Computed values

* MnFeF4 [#30]: r2SCAN+U and HSE06 (remark: has imaginary modes) electronic permittivity 2.36, refractive index 1.54, birefringence 0.015, reflectance below the gap 0.045, electronic polarisability 5.64 Å³ per formula unit, highest polar longitudinal frequency 514 cm-1
* NaErCl4 [P2/c]: HSE06 hybrid DFT electronic permittivity 2.71, refractive index 1.65, birefringence 0.047, reflectance below the gap 0.060, electronic polarisability 13.6 Å³ per formula unit
* La2Bi2Ti3O12 [#42]: HSE06 hybrid DFT electronic permittivity 5.28, refractive index 2.30, birefringence 0.038, reflectance below the gap 0.155, electronic polarisability 34.3 Å³ per formula unit
* KCa2(HPO4)(H2PO4)3·2H2O [#1]: r2SCAN meta-GGA electronic permittivity 2.39, ionic permittivity 4.64, refractive index 1.54, birefringence 0.023, reflectance below the gap 0.046, electronic polarisability 28.7 Å³ per formula unit; vs experimental value: H7KCa2(PO4)4(H2O)2 (phase not stated): refractive index 1.53 (at 589 nm, middle principal value)
* HfTi2Pt4Sb4 [#121]: HSE06 hybrid DFT electronic permittivity 16.0, refractive index 4.00, birefringence 0.100, reflectance below the gap 0.360, electronic polarisability 47.9 Å³ per formula unit
* Ba2LaCu2TaO8 [P4/mmm]: r2SCAN and HSE06 electronic permittivity 4.78, ionic permittivity 32.7, refractive index 2.19, birefringence 0.166, reflectance below the gap 0.138, electronic polarisability 25.3 Å³ per formula unit
* Ba2YScS5 [#36]: HSE06 hybrid DFT electronic permittivity 5.18, refractive index 2.28, birefringence 0.096, reflectance below the gap 0.152, electronic polarisability 32.5 Å³ per formula unit
* BaYZn3GaO7 [#186]: r2SCAN meta-GGA (remark: has imaginary modes) electronic permittivity 3.77, refractive index 1.94, birefringence 0.000, reflectance below the gap 0.103, electronic polarisability 20.5 Å³ per formula unit, highest polar longitudinal frequency 680 cm-1
* Dy2Co(SO4)2(TeO3)2 [#2]: HSE06 hybrid DFT electronic permittivity 3.19, refractive index 1.78, birefringence 0.101, reflectance below the gap 0.079, electronic polarisability 28.7 Å³ per formula unit
* Na3Y(CO3)3 [Ama2]: HSE06 hybrid DFT electronic permittivity 2.44, refractive index 1.56, birefringence 0.044, reflectance below the gap 0.048, electronic polarisability 14.6 Å³ per formula unit
* La2AgGaS5 [#36]: HSE06 hybrid DFT electronic permittivity 6.84, refractive index 2.62, birefringence 0.076, reflectance below the gap 0.200, electronic polarisability 31.5 Å³ per formula unit
* cubic perovskite CsSrF3: HSE06 hybrid DFT electronic permittivity 2.11, refractive index 1.45, birefringence 0.000, reflectance below the gap 0.034, electronic polarisability 6.96 Å³ per formula unit
* vacancy-ordered double perovskite Cs2PtCl6 [Fm-3m]: HSE06 hybrid DFT electronic permittivity 3.10, refractive index 1.76, birefringence 0.000, reflectance below the gap 0.076, electronic polarisability 25.6 Å³ per formula unit; vs experimental value: refractive index 1.757 (cubic I1_1, at 589 nm)
* ZnCoCr4O8 [#216]: r2SCAN+U and HSE06 electronic permittivity 4.51, ionic permittivity 4.82, refractive index 2.12, birefringence 0.000, reflectance below the gap 0.130, electronic polarisability 18.7 Å³ per formula unit
* SrMgNiF6 [#163]: r2SCAN+U and HSE06 electronic permittivity 2.04, ionic permittivity 3.87, refractive index 1.43, birefringence 0.010, reflectance below the gap 0.031, electronic polarisability 7.62 Å³ per formula unit
* beta-WO3 [#60]: HSE06 hybrid DFT electronic permittivity 4.86, refractive index 2.21, birefringence 0.256, reflectance below the gap 0.141, electronic polarisability 7.26 Å³ per formula unit; vs experimental value: WO3 (P21/c): electronic permittivity 5 (300 K), refractive index 2.5 (single crystal, 298 K, mean of principal indices, modified Chaulnes method), size of the birefringence 0.42 (single crystal, 298 K, maximum birefringence, modified Chaulnes method)